Calculated properties

With TPSS, we obtain for a free-standing 2D crystal of r-boron nitride (3L) (remark: doubtful) an ionization potential of 5.6 eV.
Calculations on the (100) surface of HfPtGe2 [Pmn21] (7.7 Å film) with GGA-PBE yield a mean nearest-neighbour distance of 2.616 Å, a separation of the film's two opposite outermost atomic planes of 6.190 Å and a smallest interatomic separation of 2.457 Å.
Calculations on the (0001) A-lanthanum oxide surface (12.1 Å thin film) with SevenNet-0 (machine-learned potential) yield a surface energy of 0.7 J m⁻².
Calculations on a V_{Ag}⁰ center (site 2 of 2) in SrAg4CdO4 [C2] (30-atom supercell, elemental reference states) with RPBE (remark: doubtful: it includes the strain energy of another functional's geometry) yield a formation energy of 0.5 eV.